DFT results

HfTaS2Se2 (space group P3m1, trigonal), neutral sulfur on the selenium site (S_Se) (next to 3 Hf), 24-atom cell / optB86b-vdW / density of states within about 0.4 eV of the Fermi level 0.353 states/eV per atom
Y5Co2Si (space group Fmmm) / optB88-vdW / density of states within about 0.4 eV of the Fermi level 1.008 states/eV per atom